Interstitial Si in 3C-SiC (F-43m) (3C polytype, charge +4, Td symmetry) was studied in r2SCAN, where its average distance between the defect Si atom and 4 neighboring C atoms equals 1.827 angstrom and its net spin magnetic moment equals 0 μ_B.